DFT results

Q: What does PBEsol ΔSCF on r²SCAN+rVV10 geometries give for a surface Si atom (bonded to O and 2 C, and to O of the adsorbate; 1.9 Å below the adsorbate-free surface's top heavy atom) beside reacted benzaldehyde (turned into C8H9O (with CH3 from the slab, on Si)) on TMS-silylated amorphous SiO2 with 2.1 O-SiMe3 and 2.1 OH per nm² (adsorbate coverage of 0.69 per nm²) (remark: its lab check passed, but had no case like this; one small patch, and a learned potential made the glass; the surface is metastable, as it has a lower form; other products may be lower)?
A: The core-level Si 2p3/2 binding energy (from the vacuum level of the adsorbate-free surface, calibrated to one measured line) is 106.37 eV and the core-level Si 2p3/2 binding-energy shift (relative to the substrate's own line) is -1.76 eV.

Task: estimate the HSE06 result for the Al-Al pair (Al_{Si}–Al_{Si}) in β-Si3N4 (charge -1, spin 1/2, about Cs symmetry, nucleus: Si with 4 N at 1.74 Å, 3.33 Å from the atom with the most spin, mean of 2 alike).
Answer: net spin on the atom (in its Voronoi cell) 0.000 electrons and net d spin on the atom (in its PAW sphere) 0.001 electrons